Calculated properties

Q: What does HSE06 give for an O vacancy near the interface of nitrided SiO2 on 4H-SiC(11-20) (d = 5.3 Å from interface 1 into a-SiO2, local coordination 2 × Si) (remark: one site in one model; one charge is only metastable; this method missed its lab check; includes rebonding)?
A: The vertical +1-to-0 level measured from the valence band maximum of 4H-SiC is 3.38 eV, the E(q = 0, geometry of q = +1) − E(q = 0, relaxed geometry) is 4.27 eV and the total mass-weighted displacement, +1/0 is 9.6 amu^½ Å.

Task: estimate the HSE06 result for a near-interface oxygen interstitial in Al2O3/4H-SiC(0001) (0.4 Å into the amorphous Al2O3 from interface 2, the C face, (000-1), of 4H-SiC against Al2O3, bonded to 1 C + 2 Si at charge +2, bonded to 1 Al + 1 C at charge -2) (remark: one site in one model; a metastable level; includes a wider rearrangement of the stack; involves a charge that breaks a bond of the interface's own; not converged with the cell's size; this method missed its lab check).
Answer: vertical -1-to--2 level measured from the valence band maximum of 4H-SiC 0.95 eV, E(q = -2, geometry of q = -1) − E(q = -2, relaxed geometry) 0.46 eV and total mass-weighted displacement, -1/-2 1.4 amu^½ Å